MACE-MPA-0 (machine-learned potential) gives Hf$_2$Ta$_3$Nb$_2$C$_7$ (#107) (under biaxial strain of +2% in the (001) plane) a ΔE vs. the undeformed cell of 20.94 meV/atom and a mean biaxial stress (tension positive) of 13.81 GPa.
MACE-MPA-0 (machine-learned potential) predicts that Ti5RuAlC3 (R3m) (+3% uniaxial strain along [0001]) has a ΔE vs. the undeformed cell of 9.116 meV/atom and a σ$_{uniaxial}$ (tensile > 0) of 7.753 GPa.